harmonic transition-state theory on rev-vdW-DF2 gives the reaction Ru(dmpd)* + O* → Ru* + CH3C(CH2)CHC(CH2)(CH3)O* on Ru(10-15) (dmpd: 2,4-dimethylpentadienyl) (remark: this method missed its lab check on barriers; a much lower path may exist; an earlier saddle may be higher) a log10 of the forward rate constant in s⁻¹ (200 °C, per site at unit coverages) of -11.0, a log10 of the forward rate constant in s⁻¹ (300 °C, per site at unit coverages) of -6.8, a log10 of the forward rate constant in s⁻¹ (400 °C, per site at unit coverages) of -3.9 and a log10 of the backward rate constant in s⁻¹ (300 °C, per site at unit coverages) of 7.4.